| Crystal | Symmetry | Case | Method | Remark | Quadrupole coupling eQVzz/h of ²⁷Al [MHz] | Net spin on the atom (in its Voronoi cell) [electrons] |
|---|---|---|---|---|---|---|
| wurtzite AlN | P63mc | Si_{Al}–N_{i} complex, charge +1, spin 1/2, about Cs symmetry, nucleus: Al with 5 N at 1.85 to 2.20 Å, 2.2 Å from the atom with the most spin, mean of 2 alike | PBEsol on HSE06 geometries | - | 12.0 | 0.021 |
| α-Al2O3 | R-3c | Cl on O's site next to La on Al's site, charge 0, spin 1/2, about C1 symmetry, nucleus: Al with 6 O at 1.80 to 2.03 Å, 4.9 Å from the atom with the most spin | r2SCAN on HSE06 geometries | this charge is never the stable one | -5.75 | 0.008 |